First-principles data

rhombohedral ordered ScSe0.8S0.2 (space group R-3m)
functional: DFT-r2SCAN
atomic volume: 19.8 Å3/atom

tetragonal Ca1 Nb2 Ru3 (space group P4/mmm)
functional: G0W0 from r2SCAN
excited-electron lifetime at 2 eV from one-shot GW: 6.8 fs
electron IMFP at 2 eV (G0W0): 2.0 nm
electron IMFP at 5 eV (G0W0): 0.9 nm
G0W0 hole lifetime at 2 eV: 8.7 fs
hot-hole inelastic mean free path λh at 2 eV from one-shot GW: 2.35 nm

tetragonal Ag1 Al1 Hg2 Se4 (space group I-42m)
functional: r2SCAN+rVV10
ΔHf: -0.47 eV atom⁻¹

joséite-A (Bi4TeS2)
functional: r2SCAN+D4
shear modulus of elasticity: 19 GPa
elastic modulus (E): 48 GPa

cubic indium bismuthide (InBi) (space group F-43m)
functional: r2SCAN+rVV10, with independent particles
193 nm k value of the film: 1.87
index of refraction of the film at 193 nm: 0.72
thickness needed to block 193 nm light to OD 3: 62 nm

rhombohedral As1 Br1 Ca2 (space group R-3m)
functional: DFT-HSE06
theoretical Eg^dir: 2.26 eV

Ta2BN (space group Cmcm)
functional: DFT-r2SCAN
shear modulus of elasticity: 197 GPa
elastic modulus (E): 491 GPa

hexagonal B1 C1 Na1 (space group P63/mmc)
functional: DFT-r2SCAN
theoretical Eg: 1.27 eV

trigonal As2 O6 Sr1 (space group P-31m)
functional: r2SCAN+rVV10
ΔHf: -2.00 eV atom⁻¹

Sc3AlN2 (space group P63/mmc)
functional: Boltzmann equation in r2SCAN
coherence fraction κC/(κP + κC) at 300 K from r2SCAN BTE calculations: 2.00 %
r2SCAN average phonon linewidth-to-frequency ratio at 300 K: 2.1 %

monoclinic Cr1 Hg1 O6 Te1 (space group C2/c)
functional: DFT-r2SCAN
largest local moment: 1.64 Bohr magnetons
energy of the lowest non-ferromagnetic order relative to the ferromagnetic state: -6 meV per magnetic atom

orthorhombic Cu5 Mn3 (space group Cmmm)
functional: DFT-r2SCAN
atomic volume: 12.6 Å3/atom

monoclinic O5 Pb3 Ti1 (space group P21)
functional: HSEsol
theoretical Eg: 3.44 eV

D019 Ti3Ga (space group P63/mmc)
functional: DFT-r2SCAN
Ep,mid/Ep,max of the three principal plasma energies: 0.60
fraction of incident solar radiation absorbed by a flat surface: 41 %
T_vis (daylight, 10 nm thick film): 21 %
−ε1/ε2 at 633 nm: 0.00
reflectivity R(λ = 633 nm): 54 %
ΔR between polarizations at 633 nm: 1 points

tetragonal Nb3 S2 (space group I4/mmm)
functional: r2SCAN+rVV10
spin polarization P of the electric current (P < 0 for minority spin): 0.00 %
r.m.s. velocity on the Fermi surface: 5.53 10⁵ m/s
lowest plasma frequency ωp along any direction: 2.43 eV
electron mean free path–resistivity product λρ_0: 14.2 10⁻¹⁶ Ω m²
resistivity × electron MFP, best axis: 10.6 10⁻¹⁶ Ω m²
resistivity–mean free path product along the least favorable axis: 43.0 10⁻¹⁶ Ω m²

monoclinic Bi3 In1 O16 Ta4 (space group P2)
functional: DFT-HSE06
theoretical Eg: 4.15 eV

tetragonal Cu2 Ge1 Mg1 Te4 (space group I-42m), temperature: 900, bands: hse06, carriers: holes, doping: 19
functional: phonons at Γ and the response to a field (r2SCAN+rVV10)
zero-frequency dielectric constant ε(0) given to AMSET: 13.9
effective energy of the polar optical phonons: 28 meV

lithiated spinel LiTiO2
functional: r2SCAN, with independent particles
193 nm k value of the film: 0.52
index of refraction of the film at 193 nm: 2.41
thickness needed to block 193 nm light to OD 3: 200 nm

monoclinic Ga2 La4 Sn5 (space group C2/m)
functional: DFT-r2SCAN
atomic volume: 29.8 Å3/atom

tetragonal Ba1 Bi2 Cd1(105) slab (space group I4/mmm)
functional: DFT-r2SCAN
vacuum work function: 3.50 eV

Pr3GaO6 (space group Cmc21)
functional: DFT-HSE06
remark: 4f levels left out
theoretical Eg: 5.28 eV

orthorhombic As1 Cu1 F1 O4 Sr1 (space group P212121)
functional: Boltzmann equation in r2SCAN+U
mean fractional phonon linewidth ⟨Γ/ω⟩ at T = 300 K from r²SCAN+U: 9.3 %

cubic actinium nitride (AcN) (space group Fm-3m)
functional: DFT-r2SCAN
ΔHf: -1.29 eV atom⁻¹

monoclinic Mg1 Sc2 Te4 (space group C2/m)
functional: r2SCAN+rVV10
magnetization M: 0.00 μ_B/atom

cubic Cu6 Mn1 Ta1 Te8 (space group F-43m)
functional: DFT-r2SCAN
magnetization: 0.00 T
absolute value of the spin polarization at EF: 0.00 %

platinum (Pt), (111) surface
functional: DFT-r2SCAN
vacuum work function: 5.75 eV
experiment: work function 5.7 eV (single crystal, (111) face, photoemission)

monoclinic Cr11 Mo5 (space group Pm)
functional: r2SCAN+rVV10
K0: 153 GPa

hexagonal antimony pentachloride (SbCl5) (space group P63/mmc), (21-30) surface
functional: r2SCAN+rVV10
surface formation energy: 0.09 J/m²

rhombohedral Co8 Cu1 Zr3 (space group R3m), wavelength: 633, thickness: 10
functional: DFT-r2SCAN
minimum principal-axis plasma energy ħω_p,min: 2.38 eV
Ep,mid/Ep,max of the three principal plasma energies: 1
reflectivity R(λ = 633 nm): 59 %
−ε1/ε2 at 633 nm: 0.10
CIE L*: 80
CIELAB a*: 1

rhombohedral Nd1 Th1 (space group R-3m)
functional: DFT-r2SCAN
resistivity ρ at 300 K: 52.9 uOhm cm

monoclinic Ba4 C5 Rh3 (space group C2/m)
functional: r2SCAN, from the optical spectrum
ħω_p (Drude): 1.96 eV

triclinic ordered Ge0.1875Si0.8125(010) slab (space group P1)
functional: DFT-r2SCAN
surface formation energy: 1.53 J/m²